Simulation summary

Crystal  Space group  Method  Enthalpy of formation [eV atom⁻¹]  experiment
tetragonal tantalum mercury sulfide Ta7HgS2  P4/mmm  r²SCAN+rVV10  -0.4  -
cubic Li3PS4 (lithium thiophosphate)  P-43m  r²SCAN  -1.0  -
NaAgP2S6  P1  HSE  -0.4  -
monoclinic silver chromium oxide AgCrO3  C2/c  r²SCAN+U  -1.3  -
orthorhombic Y-Mn-Ga compound YMnGa  Imma  r²SCAN  -0.5  -
monoclinic NaCuO2 (sodium cuprate(III))  C2/m  r²SCAN  -1.2  -
orthorhombic potassium silver bromide KAg4Br5  C2221  r²SCAN+rVV10  -0.7  -
rhombohedral lutetium rhenium boride Lu3Re7B2  R-3m  r²SCAN  -0.3  -
monoclinic CsFeCl4 (cesium tetrachloroferrate(III))  P21/c  r²SCAN+U+rVV10  -1.5  -
Cs2MnF5  P4/mmm  r²SCAN  -3.0  -
orthorhombic Ba-Pd-Cu-Pb compound BaPd4CuPb3  Cmcm  r²SCAN  -0.4  -
monoclinic B2 O5 Sr1 Zn1  C2  GGA-PBE  -2.4  -
tetragonal Ba1 Co1 O6 Si2  I4/mmm  r²SCAN+rVV10  -2.7  -
cubic Tm-Ni-Sn compound TmNi2Sn  Fm-3m  GGA-PBE  -0.5  -
orthorhombic NbI4 (niobium tetraiodide)  Cmc21  r²SCAN+rVV10  -0.6  formation enthalpy -260 kJ/mol
rhombohedral vanadium molybdenum tin silicide V3Mo3SnSi  R3  GGA-PBE  -0.2  -